Calculated properties

Calculations on the Li–O complex in 20-nm-thick Ga20In16N36 with VASP (HSE06 on PBE+U geometries) yield an electron capture barrier of 0.0986 eV and a log₁₀ of the Shockley-Read-Hall (SRH) carrier lifetime of -8.32 s.